Simulation summary

formula  system  method  remark  result
one Ar atom on free-standing monolayer 1H-MoS2 with two neighbouring S vacancies in the upper face  -  RPBE-D3(0) on r2SCAN+rVV10 geometries  r2SCAN+rVV10 missed its lab check on the few such cases measured  adsorption energy (in its physisorption well on the upper side, negative if bound) -0.128 eV
AlMe2Cl adsorbed on Ge(100)-(2×1), with one SH and one H on each dimer, and every SH on the same side of the row  coverage 0.78 per nm², intact  ωB97M-V//r2SCAN+rVV10  not checked against measurements  adsorption energy with respect to 1/2 (AlMe2Cl)2(g) -0.29 eV
AlMe2Cl adsorbed on fluorinated hexagonal La2O3(0001), with 15.0 F per nm²  coverage 0.83 per nm², intact  RPBE-D3//r2SCAN+rVV10  not checked against measurements; one of several forms of this termination; the surface is metastable, as it has a lower form  adsorption energy with respect to 1/2 (AlMe2Cl)2(g) -0.72 eV
AlMe2Cl on the (100) face of bare Ni  coverage 1.04 per nm², intact  r2SCAN+rVV10  this method missed its lab check; at best metastable, as a reacted form is lower in r2SCAN+rVV10  adsorption energy with respect to 1/2 (AlMe2Cl)2(g) -1.43 eV
AlMe2Cl adsorbed on bare monoclinic HfO2(001)  coverage 0.95 per nm², intact  HSE06-D3//r2SCAN+rVV10  not checked against measurements; the surface is metastable, as it has a lower form; a bond of the surface opens  adsorption energy with respect to 1/2 (AlMe2Cl)2(g) -2.85 eV
AlCl3 adsorbed on bare Al(111)  coverage 0.91 per nm², intact  r2SCAN+rVV10  this method missed its lab check  E$_{ad}$ referenced to 0.5 Al$_2$Cl$_6$ -0.50 eV
AlCl3* on bixbyite Y2O3(111) fluorinated with 3.1 bridging F per nm²  molecularly adsorbed at 0.52 per nm²  rev-vdW-DF2//r2SCAN+rVV10  not checked against measurements  E$_{ad}$ referenced to 0.5 Al$_2$Cl$_6$ -2.55 eV
atomic oxygen adsorbed on the silicon-terminated (111) surface of NiSi$_2$  2.0 O atoms/nm², most stable site  RPBE on rescaled rev-vdW-DF2 geometries  the same calculation in rev-vdW-DF2 missed its lab check on pure metals  oxygen chemisorption energy (gas reference: H$_2$O minus H$_2$, exothermic negative) 0.31 eV
AlMe3 adsorbed on fluorinated anatase TiO2(101), with 5.2 terminal F and 5.2 bridging F per nm²  coverage 0.86 per nm², intact  rev-vdW-DF2//r2SCAN+rVV10  not checked against measurements; the gap nearly closes, so it's sensitive to the cell and method; at best metastable, as a reacted form is lower in r2SCAN+rVV10  E(adsorbate/surface) − E(surface) − ½E(Al2Me6) -0.27 eV
adatom of hydrogen on the (100)-oriented palladium surface  1.6 H atoms/nm², most stable site  RPBE on rescaled rev-vdW-DF2 geometries  the same calculation in rev-vdW-DF2 missed its lab check on pure metals  chemisorption energy of hydrogen (reference: 0.5 H$_2$ gas, exothermic negative) -0.30 eV
one Ar atom on free-standing monolayer h-BN with a ten-atom hole (two fused rings) whose 8 rim atoms each carry one H  the relaxed defect's two sides differ, and one is called the upper  RPBE-D3(0) on r2SCAN+rVV10 geometries  r2SCAN+rVV10 missed its lab check on the few such cases measured  adsorption energy (in its physisorption well on the upper side, negative if bound) -0.097 eV
atomic B on the Si-terminated C54-TiSi2(111) surface  axes a < b < c, 1.5 B atoms/nm², most stable site  rev-vdW-DF2  this method missed its lab check on pure metals; the clean surface is partly reconstructed  adsorption energy of B relative to gas-phase BH$_3$ − 3/2 H$_2$ (negative = exothermic) -0.73 eV